Simulation summary

## Y2Ir2In [Immm]
HSE06 results
N(E) within ~0.2 eV of E<sub>F</sub>: 0.454 states/eV per atom
G<sub>H</sub>: 41.29 GPa
E<sub>VRH</sub>: 111.6 GPa
Poisson's ratio (Voigt–Reuss–Hill average): 0.351
polycrystalline longitudinal sound velocity: 4.132 km s⁻¹
S-wave velocity of the polycrystalline material: 1.979 km s⁻¹

## TaCuRhZn [I-4m2]
LDA (VWN) results
N(E) within ~0.2 eV of E<sub>F</sub>: 1.050 states/eV per atom
average Fermi velocity: 1.678 10⁵ m/s

## Y<sub>2</sub>PtCu [Amm2], on the lattice of La2PtCu
PBEsol results
N(E) within ~0.2 eV of E<sub>F</sub>: 0.716 states/eV per atom
average Fermi velocity: 3.668 10⁵ m/s

## Zr<sub>2</sub>PdN [R3m]
BLYP results
N(E) within ~0.2 eV of E<sub>F</sub>: 0.817 states/eV per atom
average Fermi velocity: 2.504 10⁵ m/s

## In3Te4 [R-3m], +1.5% uniaxial strain along [1-100], other dimensions held
LDA results
N(E) within ~0.2 eV of E<sub>F</sub>: 0.244 states/eV per atom
E<sub>strain</sub>: 1.638 meV/atom
uniaxial normal stress (compression negative): 1.163 GPa

## CaAu<sub>2</sub>AgZn<sub>2</sub> [P-3m1], -3% biaxial strain in the (0001) plane, other dimensions held
r²SCAN results
N(E) within ~0.2 eV of E<sub>F</sub>: 0.346 states/eV per atom
E<sub>strain</sub>: 27.70 meV/atom
direction-averaged in-plane stress σ<sub>ip</sub> (positive for tension): -8.440 GPa

## TaMoN [P4/nmm]
r²SCAN results
N(E) within ~0.2 eV of E<sub>F</sub>: 0.257 states/eV per atom
G<sub>H</sub>: 178.9 GPa
E<sub>VRH</sub>: 452.8 GPa
elastic constant C<sub>11</sub>: 593.1 GPa
elastic constant C<sub>12</sub>: 218.8 GPa
elastic constant C<sub>13</sub>: 188.8 GPa

## Fe3AlNi2 [P3m1]
PBEsol+SOC results
N(E) within ~0.2 eV of E<sub>F</sub>: 1.038 states/eV per atom
highest spin moment of any atom: 2.588 μB
max. abs. orbital moment on a single atom: 0.094 μB

## Zr<sub>3</sub>CuAl<sub>3</sub>Si<sub>2</sub> [P-62m]
r²SCAN results
remark: doubtful: the average over energy may be far from the value at the Fermi level itself, and can even change the other way
N(E) within ~0.2 eV of E<sub>F</sub>: 0.321 states/eV per atom

## LaCu<sub>2</sub>AsP [I4mm], on the lattice of LaRu2AsP
MS1 results
N(E) within ~0.2 eV of E<sub>F</sub>: 0.335 states/eV per atom

## Zr<sub>3</sub>TaN [Pm-3m], on the lattice of Ti3TaN
HISS+SOC results
N(E) within ~0.2 eV of E<sub>F</sub>: 0.389 states/eV per atom

## LaCu<sub>2</sub>HgSi [I4mm], on the lattice of LaZn2HgSi
HISS results
N(E) within ~0.2 eV of E<sub>F</sub>: 0.372 states/eV per atom